When the complex formed by a C substitutional on O and a F substitutional on O in alpha-quartz silica is calculated with HSE06 (remark: the host may rearrange around C_O–F_O(+3); C_O–F_O(+3) may not be converged), the Eb ((C(O)-F(O))[3+] from C(O)[2+] + F(O)[+], positive if bound) is -1.23 eV. When the O self-interstitial in HgCdO2 (space group R-3m, No. 166) is calculated with HSE06, the (+/0) thermodynamic transition level above the valence band edge is 0.21 eV and the (+/0) thermodynamic transition level below the conduction band edge is 1.71 eV. When the (10-1) face of UCr5P3 (space group P2_1/m, No. 11) (terminated by U over 2 Cr) is calculated with r²SCAN, the work function is 3.18 eV. When Ti2TlC (space group P63/mmc) is calculated with r²SCAN, the formation energy per atom is -0.68 eV per atom. When a dilute Fe impurity in V3Te4 (space group C2/m, No. 12) is calculated with r²SCAN (remark: it replaces V), the dissolution energy at saturation is 0.43 eV, the volume difference relative to the pure host is -1.2 Å³ per solute atom and the impurity magnetic moment is 3.2 Bohr magnetons. When V vacancy in LaVO4 (space group P21/c) is calculated with r2SCAN with HSE06 band edges, the (2-/3-) thermodynamic transition level above the valence band edge is 3.05 eV, the (2-/3-) thermodynamic transition level below the conduction band edge is 2.10 eV, the (3-/5-) thermodynamic transition level above the valence band edge is 3.44 eV and the (3-/5-) thermodynamic transition level below the conduction band edge is 1.71 eV. When the complex formed by a C substitutional on O and a C substitutional on O in corundum (alumina) is calculated with PBE0 (remark: C_O–C_O(-4) may not be converged; a level of C_O–C_O may be missing), the (2-/4-) thermodynamic transition level above the valence band edge is 6.46 eV. We ran r2SCAN+rVV10 with HSE06 band edges on Fe on Al's site in CdAl4Sb4S (space group R3m) (site 3a at 0 0 0.39) and found that its FWHM at room temperature of the luminescence from electron capture by a centre of charge 0 is 0.21 eV. We ran r²SCAN on the (100) surface of BaPdSi (space group P213) (ending in Si over Ba) and found that its work function is 2.96 eV. We ran r2SCAN+rVV10 with HSE06 band edges on a Li substitutional on Ge in orthorhombic germanium monosulfide and found that its (0/-) thermodynamic transition level above the valence band edge is 0.05 eV and its (0/-) thermodynamic transition level below the conduction band edge is 1.64 eV. We ran r²SCAN on the (10-11) face of SrRu3O12 (space group R3c, No. 161) (terminated by O over half a plane of O, O, Ru (out of RuO), O, 2 O, Sr, Ru (out of RuO) and O) and found that its work function is 6.13 eV. We ran r2SCAN with HSE06 band edges on a Li substitutional on Ca in BaCaO2 (space group Pnma, No. 62) (remark: further charges may be stable) and found that its FWHM at room temperature of the luminescence from electron capture by a centre of charge 0 is 0.54 eV. When a Se-on-Sn antisite in Zn2SnSe4 (space group I-4, No. 82) is calculated with r2SCAN+rVV10 with HSE06 band edges, the unpaired electron number in the q = +1 state is 1, the unpaired electron number in the q = 0 state is 0.00 and the unpaired electron number in the q = -1 state is 1. We ran HSE06 on the F self-interstitial in silver fluorosulfate (AgSO3F) (space group P2_1, No. 4) (remark: further charges may be stable) and found that its (0/-) thermodynamic transition level above the valence band edge is 1.08 eV and its (0/-) thermodynamic transition level below the conduction band edge is 3.31 eV. When a random alloy of B0.933Ni0.067As (space group F-43m) is calculated with r²SCAN, the mean abs. μ_spin in Ni spheres is 0.46 Bohr magnetons. When the (001) face of Bi2Cu3O8 (space group P2_1/c, No. 14) (terminated by half a plane of Cu2O4 over BiO2) is calculated with r²SCAN, the outward shift δz of outer O atoms with respect to mid-slab is -0.05 Å and the outward shift δz of outer Cu atoms with respect to mid-slab is -0.43 Å.